{"formula": "Al4NiTi", "sg": "#13", "xc": "r2SCAN+rVV10", "remark": "doubtful: it includes the strain energy of another functional's geometry", "relative energy vs. F222 ordering [meV atom⁻¹]": -88.80}